Calculated properties

Within r2SCAN+D3(BJ)-ATM, Re replacing Ge (ReGe) in Ag2GeS3 in Cm (1 in 6) is found to have a net spin magnetic moment per cell of 1 μ_B and a max. atomic spin moment ms of 0.503 μ_B.

Neutral Ga on the Fe site (GaFe) (next to 6 Co and 2 Fe) in Fe3Co3Ga2 in Pmmm (32-atom cell) was studied in PBEsol, where its average DOS within approximately ±0.4 eV of the Fermi level equals 0.768 states/eV per atom, its degree of spin polarisation around EF equals -10.99 %, its net spin magnetic moment per cell equals 33.39 μ_B and its max. atomic spin moment ms equals 2.690 μ_B.

S replacing N (SN) (site 5 of 6) in BaWN3 in P1 (1 in 18) was studied in HSE06, where its calculated largest gap near EF equals 1.128 eV and its calculated energy gap between occupied and unoccupied states equals 0.000 eV.

A neutral vacant Sb site (VSb) in Ag2MnSbSe4 in Pmn21 (32-atom cell) was studied in LDA, where its average DOS within approximately ±0.4 eV of the Fermi level equals 0.440 states/eV per atom, its degree of spin polarisation around EF equals 51.75 %, its net spin magnetic moment per cell equals 15.26 μ_B and its max. atomic spin moment ms equals 4.324 μ_B.

A (1 0 0)-oriented surface of PtAu in Cmmm (8.3 Å film) was studied in r²SCAN, where its mean nearest-neighbour distance equals 2.688 Å, its slab thickness between the outermost nuclei equals 7.029 Å and its shortest interatomic contact equals 2.612 Å.

Within r2SCAN+SOC, a (0 0 1)-oriented surface of ZrPtSi2 in Cmcm (7.8 Å film) is found to have an average DOS within approximately ±0.2 eV of the Fermi level of 0.490 states/eV per atom.

CsScCdBr6 in P312 was studied in HSE06, where its calculated largest gap near EF equals 4.233 eV and its calculated energy gap between occupied and unoccupied states equals 4.233 eV.

In3Ga2P5 in I-4m2 was studied in v2-sregTM, where its calculated lowest direct bandgap equals 1.170 eV.

Within r²SCAN, Sn substituting for Al (site 4 of 4) in WMoCuAl9 in P312 (1 in 27) is found to have a length of lattice vector a of 4.891 Å, a c-axis lattice parameter of 8.734 Å, an average nearest-neighbor distance at the 12-coordinate dopant site of 2.858 Å and a ΔV/V (per-atom volumes) of 1.455 %.

Within HLE16, a neutral O interstitial in Ga5AlAs5Sb in Pm (24-atom cell) is found to have a calculated largest gap near EF of 0.505 eV and a calculated energy gap between occupied and unoccupied states of 0.505 eV.

LaCuHf2N4 in Cmcm was studied in vdW-DF-cx (remark: doubtful: it includes the strain energy of another functional's geometry), where its E_f equals -1.7 eV atom⁻¹.

Within PBEsol, Cu replacing Co (CuCo) (8-fold site) in FeCo3Al2 in P4/mmm (1 in 12) (remark: doubtful: the average over energy may be far from the value at the Fermi level itself, and can even change the other way) is found to have an average DOS within approximately ±0.4 eV of the Fermi level of 0.528 states/eV per atom and a degree of spin polarisation around EF of -18.72 %.

Within HSE06, Sb substituting for Zr in Zr2Si in I4/mcm (1 in 16) (remark: doubtful: it includes the strain energy of another functional's geometry) is found to have a substitutional energy of 1.3 eV.

Experiment gives ZnN2O6 (Pa-3) a formation enthalpy of -483.7 kJ/mol (298 K). ZnN2O6 in Pa-3 was studied in SCAN (remark: doubtful: it includes the strain energy of another functional's geometry), where its E_f equals -0.6 eV atom⁻¹.

Within LDA, Cs substituting for K in KNbO3 in Amm2 (1 in 6) (remark: doubtful: it includes the strain energy of another functional's geometry) is found to have a substitutional energy of 1.3 eV.

Within HSE06, neutral Ga on the Mg site (GaMg) in MgZrGa6 in P4/mmm (32-atom cell) is found to have an average DOS within approximately ±0.4 eV of the Fermi level of 0.314 states/eV per atom.